## Cd3ZnO4 in P-43m, +1% biaxial strain in the (110) plane, other dimensions held
WC results
E_strained − E_unstrained: 2.510 meV atom⁻¹
average of the two in-plane principal stresses (tension taken as positive): 2.598 GPa